First-principles data

Calculations on Y4C7 [P2_1/c] (for T = 300 K) with r²SCAN yield a frequency below which heat is carried in 100 nm grains (50%) of 88 cm-1 and a frequency below which heat is carried in 100 nm grains (90%) of 211 cm-1.

With r²SCAN, we obtain for Gd2GeO5 [C2/c] (for T = 300 K) a frequency below which heat is carried in 100 nm grains (50%) of 52 cm-1 and a frequency below which heat is carried in 100 nm grains (90%) of 197 cm-1.